DFT results

B2GP-PLYP-D3(BJ)//ωB97X-D3(BJ) run on gaseous Mo(dmae)2⁺, quartet, cation of: bis(2-dimethylaminoethoxo)molybdenum (remark: the doublet is spin-contaminated, so the true gap may differ much) finished: ΔE_elec (doublet − quartet) = 0.58 eV